tetragonal CuAlSe2(110) covered by monoclinic ZrTe3(10-1) | r2SCAN+rVV10 with HSE06 band edges (remark: this method failed a lab check: a barrier's change between two metals on one substrate) | electron Schottky barrier 1.45 eV | hole Schottky barrier 0.86 eV
orthorhombic Bi2TeO6(010) on a tetragonal Sr3Ti2O7(001) substrate | r2SCAN+rVV10 | work of interfacial separation 1.62 J/m2 | shortest interfacial contact distance 2.18 Å | dipole-induced potential shift at the interface 3.21 eV
Ni3Si–Si(111) interface, with H segregated at the interface | r2SCAN | interfacial energy 0.56 J/m2
Pt(001) on SnO2(101) (rutile structure) | r2SCAN+rVV10 (remark: this method failed a lab check: a work of adhesion's change between two substrates) | work of separation (WoS) 2.06 J/m2 | work of adhesion (capped at twice the metal surface energy) 2.06 J/m2 | equilibrium contact angle 100 °